Within r2SCAN ΔSCF, a Zn atom (with a share of the trapped electrons; neighbours O at 1.95, 1.97 and 2.02 Å; nearest metal Ga at 2.54 Å; 1.49 Å from the defect) at an O vacancy (charge 0; the missing O was bonded to 1 In, 1 Ga and 2 Zn; nearest metals Ga at 1.5 Å, Zn at 1.5 Å, In at 2.2 Å, Zn at 2.5 Å and Zn at 3.6 Å) in a-InGaZnO4 obtained at a quenching rate of 3 K ps⁻¹ (remark: not checked against measurements; a learned potential made the glass) is found to have a core-level Zn 2p binding-energy shift (relative to its element's mean in the defect-free film) of 0.03 eV.